Simulation summary

Calculations on the reaction Ru(CH2CHCHCH2)(PhEt)* → Ru(cyclo[C(CHCH3)CHCHCHCHCH])(CH2CHCHCH2)* + H* on Ru(0001) precovered with 7.5 NH per nm² (1.59 nm² cell, PhEt: ethylbenzene) with RPBE//rev-vdW-DF2 yield an ETS relative to the gas-phase reactant of 3.08 eV and a ΔETS relative to the clean surface (gas-phase reference for both) of 2.93 eV.
Calculations on the reaction Mo(CH2CHCH2)Cp(CO)2* → Mo(CH2CHCH)Cp(CO)2* + H* on Mo(110) precovered with 2.9 CH2CHCH2 per nm² (simulation cell of 1.75 nm² in the surface plane) with r²SCAN+rVV10//rev-vdW-DF2 (remark: the same calculation in rev-vdW-DF2 missed its lab check on clean surfaces' barriers; the layer rearranges into a higher form than its reference, and a lower one may exist; the search may have missed a lower arrangement of the layer; only an estimate, as no saddle converged) yield an ETS relative to the gas-phase reactant of -2.56 eV and a ΔETS relative to the clean surface (gas-phase reference for both) of 2.28 eV.
With rev-vdW-DF2, we obtain for Zn(C2H5)2* → Zn(C2H5)* + C2H5* on Rh(111) precovered with 6.0 Cl atoms/nm² (simulation cell of 1.01 nm² in the surface plane) (remark: this method missed its lab check on clean surfaces' barriers; any barrier to entering the layer is left out) an ETS relative to the gas-phase reactant of -0.70 eV.